Formula, Symmetry, System, Functional, Remark, Result
AlGa3P4, P-43m, "Sb atom occupying an Al lattice site, alloy with an ordered atomic arrangement", HSE06 hybrid DFT, -, emission width at 300 K (hole capture at charge +1) 0.30 eV
reaction Ir(EtCp)* + H* → Ir* + EtCpH* on Ir(211), -, EtCpH: 1-ethylcyclopentadiene, harmonic transition-state theory on optB88-vdW//rev-vdW-DF2, "the same calculation in rev-vdW-DF2 missed its lab check on barriers; an adsorbate's ring lies on the surface, and has nearly left its metal; the saddle is only one stage's, and another may be higher; DFT didn't follow the whole path", "log10 of the forward rate constant in s⁻¹ (200 °C, per site at unit coverages) -1.8; log10 of the forward rate constant in s⁻¹ (300 °C, per site at unit coverages) 1.0; log10 of the forward rate constant in s⁻¹ (400 °C, per site at unit coverages) 2.9"
reaction MoH2Cp2* → MoH2(cyclo[CCHCHCHCH])(Cp)* + H* on Mo(321) precovered with 10.8 O per nm², -, periodic surface cell of 1.67 square nanometres, r2SCAN+rVV10//rev-vdW-DF2, "the same calculation in rev-vdW-DF2 missed its lab check on clean surfaces' barriers; the barrier may be too low, as DFT didn't follow the whole path; the path may rise further; only an estimate, as no saddle converged", energy of the transition state relative to the gas-phase reactant -1.41 eV
fcc Cu Σ3(111)[1-10] symmetric tilt GB (coherent twin) with Mg solute, -, "substitutional at Cu site, 6.02 solute atoms/nm²", PBEsol + Landauer transport, the same calculation in r2SCAN missed its lab check on pure metals' clean boundaries; the solute hardly binds there; the solute's site lies off the boundary plane; may not be converged, specific resistance added to the clean boundary's 0.0455 fΩ m²; specific resistance 0.0722 fΩ m²; mean electron reflection probability 7.45 %; Landauer conductance per area 1.032 ×10¹⁵ S/m²